Calculated properties

compound & space group & theory & volume [Å³ per atom] \\
\hline
Ir$_4$Rh$_4$Mg & I4/mmm, No. 139 & DFT-PBEsol & 13.9 \\